Q: What does HSE06 (partly with r²SCAN force constants) + T-matrix and Boltzmann transport give for Sn at the Zn position in rhombohedral ZnInGaO₄ (space group R3m, No. 160) (ordered cell, defect charge +2, defect density 1e20 cm⁻³, scattering by free carriers not included) (remark: the same calculation in r2SCAN missed its lab check on dopants that give free carriers; the real, disordered material conducts heat much less well)?
A: The mean phonon-defect scattering rate from the mass change alone (0.5 THz) is 0.0033 ns⁻¹, the mean phonon-defect scattering rate from the mass change alone (1 THz) is 0.061 ns⁻¹, the mean phonon-defect scattering rate from the mass change alone (1.5 THz) is 0.40 ns⁻¹, the mean phonon-defect scattering rate from the mass change alone (2 THz) is 2.2 ns⁻¹, the mean phonon-defect scattering rate from the mass change alone (3 THz) is 23 ns⁻¹ and the mean phonon-defect scattering rate from the mass change alone (4 THz) is 39 ns⁻¹.

Task: estimate the PBE0-D3(BJ)//ωB97X-D3(BJ) result for the gas-phase dissociative electron attachment e⁻ + InH(NMe3) → In(NMe3)⁻ + H (remark: not checked against measurements).
Answer: thermochemical threshold energy at 0 K 2.34 eV

Q: What does r²SCAN molecular dynamics give for one impact of a neutral 15 eV He atom on W(100) without adsorbates (normal impact, in-plane distance from the aim point 1.19 Å for outermost-layer W and 1.11 Å for W at depth 1.5 Å, sample at 0 K, depths referenced to the topmost host atom, negative outward) (remark: one trajectory, not a mean)?
A: The gain in potential energy (at 0.5 fs) is 0.04 eV, the gain in potential energy (at 2.9 fs) is 0.14 eV, the gain in potential energy (at 5.3 fs) is 0.38 eV, the gain in potential energy (at 7.8 fs) is 1.11 eV, the gain in potential energy (at 10.4 fs) is 4.55 eV and the gain in potential energy (at 13.5 fs) is 5.24 eV.

Task: estimate the r²SCAN-D4//ωB97X-D3(BJ) result for the gas-phase dissociative ionization e⁻ + GeClBr2 → GeBr2 + Cl⁺ + 2 e⁻ (remark: not checked against measurements).
Answer: thermochemical threshold energy at 0 K 15.24 eV

Task: estimate the HSE06 result for an interstitial Pd atom in Ge (lowest-energy structure on the migration pathway) (remark: the same calculation in r2SCAN missed its lab check).
Answer: lowest principal value of the elastic dipole (positive if it expands the crystal) (charge 0) 5.0 eV, middle principal value of the elastic dipole (positive if it expands the crystal) (charge 0) 7.1 eV and highest principal value of the elastic dipole (positive if it expands the crystal) (charge 0) 7.1 eV

Q: What does r²SCAN+rVV10 give for an unsupported (111) nanosheet comprising 3 cationic layers of orthorhombic Pca21-ZrO₂ (c-axis polarization, per 46 Å² cell: 1 extra OH⁻ on the positive side, 1 extra H⁺ on the negative side) (remark: not checked against measurements)?
A: The surface energy (mean of both faces, relative to the crystal and free H2O at 0 K) is 1.17 J/m2, the energy relative to the bulk monoclinic (P21/c) phase and free H2O at 0 K is 590.5 meV per cation, the energy of the crystal that it was cut from relative to the bulk monoclinic (P21/c) phase is 34.8 meV per cation and the energy change from the bare film (per pair of charges put on the faces, taking up H2O, negative if favorable) is -2.021 eV.

Q: What does TASK give for hexagonal ZrBe₂ (space group P6/mmm, No. 191) (remark: not checked against measurements; the lattice has imaginary phonons at 295 K in one or more functionals)?
A: The Fermi surface area summed over both spins is 31.3 Å⁻², the mean Fermi velocity is 5.32 ×10⁵ m/s and the density of states at the Fermi level is 0.509 states/(eV atom).

Q: What does r²SCAN+rVV10 give for SiMe3(NHSiMe3) adsorbed on α-cristobalite SiO2(101) with 4.9 Si-CH3 per nm² (intact molecule, surface coverage 0.61 nm^-2)?
A: The net Bader charge on the adsorbate is 0.01 e and the vacuum level shift on adsorption is 0.11 eV.

Q: What does r²SCAN+rVV10 give for W adatom on pristine freestanding monolayer h-BN (remark: this method missed its lab check)?
A: The binding energy (at its deepest site, against the free atom, positive if bound) is 0.34 eV, the energy relative to the free atom (at the transition state for passing through) is 4.04 eV, the energy relative to bulk W (at its deepest site) is 8.02 eV and the energy relative to bulk W (at the transition state for passing through) is 12.40 eV.

Task: estimate the r²SCAN-D4/SMD//B3LYP-D4 result for the aqueous cleavage of the Si-Si bond of Si(BH3⁻)(SiH3)(OH)-SiH3 (a cluster model of silicon with boron) by F⁻ (3 additional explicit water molecules, 1 M etchant, direct pathway without adduct formation) (remark: this method missed its lab check; the change with temperature is unreliable; continuum solvation is poor at so high a charge).
Answer: log10 of the Eyring rate per bond in s⁻¹ (80 °C, 1 mol/L of etchant) -1.4

Q: What does B2GP-PLYP-D3(BJ)//ωB97X-D3(BJ) give for the gas-phase DEA pathway of RhCl(CO)₃ with RhCl(CO)₂⁻ as the ionic fragment and CO as the neutral fragment (remark: not checked against measurements)?
A: The thermochemical threshold energy at 0 K is -1.05 eV.

Q: What does optB88-vdW//rev-vdW-DF2 give for the reaction SiH* → H* + Si* on Ru(0001) precovered with 11.8 O per nm² (1.02 nm² cell) (remark: not checked against measurements)?
A: The reaction energy (each species adsorbed separately) is 0.42 eV.

Q: What does HSE06 give for Se_ad on free-standing ML 2H-WS₂ (remark: such sites, shapes and spins missed their lab check)?
A: The net spin moment (charge +1) is 1 μB, the distance from the Se atom to its nearest neighbour, S (charge +1) is 2.11 Å, the height of the Se atom above the sheet's outer atomic plane (charge +1) is 2.06 Å, the Bader charge of the Se atom (charge +1) is 0.10 e, the net spin moment (charge 0) is 0.0 μB and the distance from the Se atom to its nearest neighbour, S (charge 0) is 2.10 Å.

Task: estimate the B3LYP-D4/C-PCM result for the first transition state in the aqueous cleavage of the Si-C bond of Si(OH)3-CH2CH2SiH3 (a cluster model of SiC or SiCO) by HF (3 further explicit waters, etchant at 1 mol/L, associative path; at this point: Si-F forms and H transfer).
Answer: Si-C distance (bond to the leaving group) 1.880 Å, magnitude of the imaginary frequency 136 cm-1, Si-F distance (forming bond) 2.082 Å and angle between the forming bond and the bond to the leaving group 85 degrees

Task: estimate the RPBE-D3//r²SCAN+rVV10 result for WCl₅ on an a-HfO₂ surface with an OH density of 6.7 nm⁻² (intact molecule, surface coverage 0.84 nm^-2) (remark: not checked against measurements; one small patch, and a learned potential made the glass; a bond of the surface opens).
Answer: adsorption energy (negative if bound) -2.41 eV

Q: What does harmonic transition-state theory on optB88-vdW//rev-vdW-DF2 give for *AlH(CH₃)Cl → *AlH(CH₃) + *Cl on the Al/Ni-terminated NiAl(110) facet (remark: the same calculation in rev-vdW-DF2 missed its lab check on barriers)?
A: The log10 of the forward rate constant in s⁻¹ (200 °C) is 6.4, the log10 of the forward rate constant in s⁻¹ (300 °C) is 7.5, the log10 of the forward rate constant in s⁻¹ (400 °C) is 8.3, the log10 of the backward rate constant in s⁻¹ (300 °C, per site at unit coverages) is 11.2 and the log10 of the reaction probability per collision from the gas (300 °C) is 0.0.

Q: What does rev-vdW-DF2//r²SCAN+rVV10 give for SiMe3(NMe2) adsorbed on bare InP(110) (intact molecule, surface coverage 0.68 nm^-2) (remark: the same calculation in r2SCAN+rVV10 missed its lab check)?
A: The adsorption energy (negative if bound) is -0.97 eV.

Q: What does r²SCAN give for an In atom (bonded to 5 O; 3.53 Å from the defect) at interstitial H (charge +1; as a hydroxyl; nearest metals Ga at 2.5 Å, Zn at 2.6 Å, In at 2.7 Å, In at 2.9 Å and In at 3.1 Å) in amorphous InGaZnO_x (In/Ga/Zn molar ratio 3/1/1) (remark: not checked against measurements; a learned potential made the glass; without the cell's charged background, about 0.2 eV higher per unit of positive charge; with the core hole its sign may differ)?
A: The initial-state In 1s binding-energy shift (relative to its element's mean in the defect-free film) is 0.34 eV and the initial-state In 1s binding-energy shift (relative to the same atom without the defect) is 0.05 eV.

Task: estimate the scalar-relativistic PBE0 result for an isolated neutral Tc–Rh atom pair (state: lowest found, energy reference: free atoms) (remark: not checked against measurements).
Answer: interaction energy (0.3 Å apart) 11331.9 eV, interaction energy (0.35 Å apart) 7787.2 eV, interaction energy (0.4 Å apart) 5386.4 eV, interaction energy (0.45 Å apart) 3803.8 eV, interaction energy (0.5 Å apart) 2778.3 eV and interaction energy (0.6 Å apart) 1582.8 eV

Task: estimate the r²SCAN result for GaN:Be (P6₃mc) with [Be] = 9.2×10²⁰ cm⁻³ (2.08% of Ga sites) (neutral dopants on a regular lattice, r2SCAN cell of the dopant-free crystal, SOC off) (remark: not checked against measurements).
Answer: dopant scattering potential for holes (rms matrix element times cell volume, between states 0.61 Å⁻¹ apart and 0.17 eV from the band edge) 26 eV Å³

Q: What does r²SCAN with half a core hole give for an O atom (neighbours Ga at 1.84 Å (which has 4 O), Zn at 1.87 Å (4 O), In at 2.09 Å (6 O)) in amorphous In-Ga-Zn oxide (In:Ga:Zn = 4:2:3) (defect-free, quenched sample 2, 1 eV broadening, energy scale calibrated to ZnO's measured peak) (remark: not checked against measurements; a learned potential made the glass)?
A: The peak cross-section of the O K-edge absorption (1st of 2 peaks) is 0.97 Mb and the peak cross-section of the O K-edge absorption (2nd of 2 peaks) is 0.95 Mb.

Task: estimate the LC-ωPBE-D3(BJ)/SMD//B3LYP-D4 with no outer waters result for the aqueous conversion of [In(H2PO2)(H2O)5]²⁺ (octahedral, singlet, ligand bound by 1 O) to [In(H2PO2)(H2O)6]²⁺ (pentagonal bipyramidal, singlet, ligand bound by 1 O) (balanced by liquid water; ligand, in any protonation state: hypophosphite) (remark: not checked against measurements).
Answer: standard Gibbs energy change at 25 °C 30.8 kJ/mol

Task: estimate the transition-state theory with Eckart tunneling on r²SCAN-D4//ωB97X-D3(BJ) result for the formation of IrH(CH₃O)(acac) from Ir(acac) and CH₃OH via gas-phase oxidative addition (acac: acetylacetonate) (remark: the same calculation in ωB97M-V missed its lab check on rates; in ωB97M-V at 300 °C it's limited by collisions, so only an upper bound; overstated, as the saddle lies below the reactants; may be far slower at low pressure).
Answer: log10 of the rate constant in cm³ molecule⁻¹ s⁻¹ (100 °C, high-pressure limit) -9.4, log10 of the rate constant in cm³ molecule⁻¹ s⁻¹ (200 °C, high-pressure limit) -9.3, log10 of the rate constant in cm³ molecule⁻¹ s⁻¹ (300 °C, high-pressure limit) -9.3 and log10 of the rate constant in cm³ molecule⁻¹ s⁻¹ (400 °C, high-pressure limit) -9.3

Task: estimate the r²SCAN result for a Ga atom (neighbours O at 1.82, 1.84, 1.84 and 1.86 Å; nearest metal Zn at 2.99 Å; 4.49 Å from the defect) at an O vacancy (charge +1; the missing O was bonded to 2 Ga and 2 Zn; nearest metals Zn at 1.6 Å, Ga at 1.8 Å, Ga at 2.3 Å, Zn at 2.4 Å and Ga at 3.4 Å) in amorphous InGaZnO_x (In/Ga/Zn molar ratio 1/3/2) (remark: not checked against measurements; a learned potential made the glass; this method's Ga and In couplings were 30 to 70% too small in two measured radicals; the isotropic part lacks core polarization; this form is never the stable one in HSE06).
Answer: isotropic ⁶⁹Ga hyperfine coupling 49.4 MHz, principal ⁶⁹Ga hyperfine value (smallest in size) 47.2 MHz, principal ⁶⁹Ga hyperfine value (middle in size) 47.5 MHz and principal ⁶⁹Ga hyperfine value (largest in size) 53.5 MHz